First-principles data

Au2Al2Se3S (C2) was studied in r²SCAN, where its calculated minimum direct band gap with spin-orbit coupling equals 2.42 eV. triclinic CdRaP2O7 (P-1) was studied in r²SCAN, where its calculated minimum direct band gap with spin-orbit coupling equals 4.44 eV. RbIF2 (R-3m) was studied in r²SCAN, where its calculated minimum direct band gap with spin-orbit coupling equals 2.32 eV. monoclinic AuKBr4 (P21/c) was studied in r2SCAN+rVV10, where its calculated minimum direct band gap with spin-orbit coupling equals 0.93 eV. Within r²SCAN, tetragonal SnO2 (I4/m) is found to have a calculated minimum direct band gap with spin-orbit coupling of 2.82 eV. Experimentally, SnO2 (P42/mnm) has a band gap of 3.6 eV (n-type). tetragonal PbBaF4 (P4/mmm) was studied in r²SCAN, where its calculated minimum direct band gap with spin-orbit coupling equals 5.04 eV. Within r²SCAN, rhombohedral K2PbO6H6 (R-3) is found to have a calculated minimum direct band gap with spin-orbit coupling of 2.82 eV. CuSbOS (P4/nmm) was studied in r²SCAN, where its calculated minimum direct band gap with spin-orbit coupling equals 0.76 eV.